First-principles data

Task: estimate the ωB97M-V//r2SCAN+rVV10 result for the etch step (*CH2)(*O)2SiF + HF(g) + H2O(g) → (*O)2SiF2 + *CH3 + H2O(g) (HF breaking the Si-C back bond, with H2O as the proton's relay; CH2 in place of one of the site's O neighbours) on hydroxylated α-cristobalite SiO₂(101) with 4.9 single silanols per nm² (cell area 1.63 nm²) (remark: not checked against measurements).
Answer: co-adsorption energy of both molecules before reaction (negative if bound) -1.18 eV, reaction energy (from the separated reactants to the separated products) -0.48 eV, reaction energy (from the separated reactants to the separated products, at the best site found) -0.56 eV, reaction energy (from the separated reactants to the adsorbed products, before desorption) -1.02 eV and desorption energy of the gaseous product 0.54 eV